[r2SCAN+rVV10] alpha-cristobalite SiO2 (101) surface carrying 4.9 × 10¹⁴ single silanols/cm², band of the bend of OH bonded to Hf (mixed with the Hf-O stretch of OH bonded to Hf; bend of OH bonded to Hf and Si; one mode per cell) at the reacting site after the step Hf-O-H* + SiCl4 → Hf-O-SiCl3* + HCl (earlier: HfCl4 binds at O-H and loses Cl as HCl, then H2O replaces the grafted group's Cl with OH, releasing HCl (three times)), 1.6 nm² cell (remark: the product may have lower forms; less sure, as it couples to atoms that were held): portion of the band attributable to the stated motion = 35 %
[r2SCAN+rVV10] clean Si(100)-p(2×2) with buckled dimers, band of the skeletal bend at CH2 bonded to C and N (one mode per cell) at the reacting site after the step Hf(NEtMe)4 → Hf(NEtMe)3* + NEtMe*, 1.2 nm² cell (remark: the product may have lower forms): portion of the band attributable to the stated motion = 20 %